DFT results

compound  system  method  remark  thermodynamically stable charge state for all Fermi levels in the Si$_{0.75}$Ge$_{0.25}$ gap [e]
Si dangling bond (backed by three Si) with P in place of the Si near the interface of SiO2 on Si0.75Ge0.25(001) strained to Si  at a depth of 0.8 Å in the Si$_{0.75}$Ge$_{0.25}$ from interface 2  HISS  one site in one model; shallow levels aren't counted  0.00